Computed values

DFT-r2SCAN predicts that the Ge–F complex (Ge_Ga–F_i) in GaN (gallium(III) nitride) (charge 0, Cs symmetry, local vibrational mode: the 4th highest of 8 found about its light atoms, mostly of atoms other than the defect's F, in a phonon gap) (remark: its lab check passed, but had no case like this; further local modes may be missing) has a harmonic frequency ω of 519 cm^-1.
rev-vdW-DF2 gives the band of the O-H stretch of OH bonded to Si (one mode per cell) at the reacting site after the step O-SiMe3* + AlCl3 → O-AlCl2* + SiMe3Cl (earlier: SiMe3(NMe2) binds at O-H and loses NMe2 as HNMe2) on α-cristobalite SiO2(101) surface with 4.9 single silanol groups per nm² (simulation cell of 1.6 nm²) (remark: such values missed their lab check in r2SCAN+rVV10; the product may have lower forms) a harmonic frequency ω of 3657 cm^-1.
r2SCAN+rVV10 gives the band of the umbrella of SnH3 bonded to Ge (one mode per cell) at the reacting site after the step SnH4(g) → SnH3* + H* (at neighbouring atoms of two dimers in one row (bare Ge and bare Ge)) on bare Si(001)-2×1 (simulation cell of 2.4 nm²) (remark: the product may have lower forms) a harmonic frequency ω of 638 cm^-1 and a harmonic frequency ω of the deuterated analog (D for H) of 455 cm^-1.
rev-vdW-DF2 gives the band of the Si-N stretch of NH2 bonded to Si (2 modes per cell) at the reacting site after the step N-H* + Mo(NtBu)2(NMe2)2 → N-Mo(NtBu)2(NMe2)* + HNMe2 on (0001) surface of β-Si3N4 bearing 6.0 NH2 and 6.0 NH per square nanometer (simulation cell of 1.5 nm²) (remark: such values missed their lab check in r2SCAN+rVV10; the product may have lower forms) an intensity-weighted ⟨ν̃_harm⟩ of 821 cm^-1.
DFT-HSE06 predicts that the C–Re complex (C_S–Re_Mo) in 2H-molybdenum disulphide (2H polytype, at the measured lattice, charge -1, Cs symmetry, local vibrational mode: the highest of 3, mainly a stretch of Re-C) has a harmonic frequency ω of 649 cm^-1.
rev-vdW-DF2 predicts that the band of the bend of OH bonded to Ga (4 modes per cell) at the reacting site before the step O-H* + SiMe3(NMe2) → O-SiMe3* + HNMe2 on (110) surface of GaAs with one OH group bonded to each outermost gallium and one hydrogen atom to each outermost arsenic (simulation cell of 1.4 nm²) has an intensity-weighted ⟨ν̃_harm⟩ of 840 cm^-1.
RPBE predicts that the As–F complex (As_Ge–F_i) in Ge (germanium) (at the measured lattice, charge 0, C3v symmetry, local vibrational mode: the only one, mainly a stretch of Ge-F) (remark: the cell may be too small) has a harmonic mode frequency ω (64-site supercell, Brillouin zone sampled at one point) of 304 cm^-1.
r2SCAN+rVV10 gives the band of the antisymmetric C-H stretch of CH3 bonded to N (2 modes per cell) at the reacting site after the step NMe2* → MeN=CH2* + H* (earlier: NMe2 is adsorbed alone) on bare Ru(0001) (1.0 nm² cell) (remark: such values missed their lab check in r2SCAN+rVV10; the product may have lower forms) an intensity-weighted ⟨ν̃_harm⟩ of 3016 cm^-1, an anharmonic wavenumber ν̃_anh (Morse approximation) of 2883 cm^-1 and a harmonic frequency ω of the deuterated analog (D for H) of 2231 cm^-1.
RPBE at r2SCAN's lattice predicts that the Li–H complex (Li_Zn–H_i) in ZnSe (zinc(II) selenide) (charge 0, C3v symmetry, local vibrational mode: the 2nd highest of 3, 2-fold degenerate) (remark: the cell may be too small) has a harmonic mode frequency ω (64-site supercell, Brillouin zone sampled at one point) of 452 cm^-1.
HSE06 at r2SCAN's lattice gives the F–H complex (F_O–H_i) in o-hafnia (Pca21) (charge -2, at a 3-fold site of O, C1 symmetry, local vibrational mode: the highest of 3) a harmonic mode frequency ω (96-site supercell, Brillouin zone sampled at one point) of 1729 cm^-1.